Simulation summary

According to HSE12s, the (001) face of NiRh₄ (No. 139) (film 18.2 angstroms in thickness) has a calculated E_gap of 0.0 eV. According to HSE06 hybrid DFT, the (110) face of AgPdSc₂ (No. 123) (film 9.4 angstroms in thickness) has a calculated E_gap of 0.0 eV. At the GGA-PBEsol level, NiGe2 (Fm-3m) shows a calculated E_gap of 0.0 eV. According to HSE06 hybrid DFT, ordered Cd₀.₆Hg₀.₄Se₀.₄Te₀.₆ (No. 8) has a calculated E_gap of 0.7 eV. At the GAM level, InAuSTe (No. 8) shows a calculated E_gap of 0.0 eV. According to GGA-PBEsol, the (100) face of AuRhFe₂ (No. 139) (film 7.6 angstroms in thickness) has a calculated E_gap of 0.0 eV. At the r2SCAN+SOC level, the (001) face of Zn₂IrMg₂ (No. 15) (film 9.9 angstroms in thickness) shows a calculated E_gap of 0.0 eV. At the WC level, CoRuCaSi₂ (No. 119) shows a calculated E_gap of 0.0 eV. At the r2SCAN meta-GGA level, the (11-20) surface of Si4CGe3 (P3m1) (7.4 Å film) shows a calculated E_gap of 0.6 eV. According to HISS, the (11-20) face of TiMgN₂ (No. 166) (film 4.5 angstroms in thickness) has a calculated E_gap of 1.5 eV. At the HSE06 hybrid DFT level, the (11-20) face of HgCs₄P₂ (No. 166) (film 15.3 angstroms in thickness) shows a calculated E_gap of 0.9 eV. According to HSE12, AlIn₂P₃ (No. 8) has a calculated E_gap of 2.4 eV. At the HSE06 hybrid DFT level, the (100) face of W₄Nb (No. 12) (film 6.5 angstroms in thickness) shows a calculated E_gap of 0.0 eV. According to HSE06 hybrid DFT, Sr3CoC3N3 (P63/m) has a calculated E_gap of 1.7 eV. At the N12 level, a (11-20) film of ScInAl (about 14 Å thick) shows a calculated E_gap of 0.0 eV. According to HSE12, the (001) face of CuMn₂As₂O₈ (No. 2) (film 12.3 angstroms in thickness) has a calculated E_gap of 3.5 eV.